mTASK predicts that a freestanding sheet of monoclinic Pt<sub>3</sub>SeS<sub>5</sub> [Cm, no. 8] (1L) (remark: doubtful) has an electron effective mass of 0.63 m_e. DFT (PBEsol) gives the (11-20) face of hexagonal MoW<sub>2</sub>TaP<sub>4</sub> [P-6m2, no. 187] (film thickness 8.1 Å) a γ<sub>surf</sub> of 2.74 J/m^2. PET-OMAD-S (machine-learned potential) predicts that Mg<sub>Pd</sub> (q = 0) (site 1 of 3) in tetragonal In<sub>3</sub>Pd<sub>4</sub>MgBa<sub>2</sub> [P-4m2, no. 115] (30-atom cell, chemical potentials of the pure elements) has a formation enthalpy of 0.95 eV. PET-OMat-S (machine-learned potential) predicts that a neutral N vacancy (next to 3 Mo and 3 Nb) in Nb3MoN4 [P-6m2] (32-atom cell, from the pure elements) has a formation enthalpy of 0.76 eV. hybrid DFT (HSE06) predicts that monoclinic Pb<sub>2</sub>SrTe<sub>2</sub>Se [C2/m, no. 12] has an average distance from Te to its 6 nearest neighbors of 3.261 Å and an average distance from Se to its 6 nearest neighbors of 3.179 Å. DFT (r2SCAN) predicts that a neutral Ir-on-Rh antisite (next to 2 Ir and 10 Rh) in IrRh3 [Pmmm] (32-atom cell) has an average outward displacement of the defect's nearest neighbors of -0.004 Å and a largest displacement magnitude among host-lattice atoms of 0.007 Å. DFT (PBEsol) gives Cd substituting for Ga in Co5Ni2Ga [Amm2] (1 in 4) a substitution energy E<sub>sub</sub> of 2.05 eV. DFT (r2SCAN) predicts that the (110) face of tetragonal MoTa [I4/mmm, no. 139] (film thickness 4.8 Å) has a γ<sub>surf</sub> of 3.31 J/m^2.